We ran r²SCAN with HSE06 band edges + a polaron self-interaction correction on substitutional Br on the N site (Br_N) in ScAl7N8 (Cm) (alloy with ordered site occupancy, 2a crystallographic site with 4 adjacent aluminum atoms, 1.94 Å away on average) (remark: such peaks were too low in GaN) and found that its emission peak if radiative (hole capture at charge +1) is 3.86 eV.
We ran r²SCAN on HSE06 geometries on N on O's site next to Sc on Hf's site in HfZrO4 (Pc) (polar orthorhombic phase, Hf and Zr in alternate (001) planes, charge +1, spin 1/2, on the O site with 2 Hf and 1 Zr at a mean 2.11 Å, about C1 symmetry, nucleus: Hf with 7 O at 2.08 to 2.29 Å, 3.1 Å from the atom with the most spin) (remark: the isotropic part lacks core polarization) and found that its isotropic ¹⁷⁷Hf hyperfine coupling a is 26.9 MHz and its axial ¹⁷⁷Hf hyperfine coupling b (A∥ = a + 2b) is 2.40 MHz.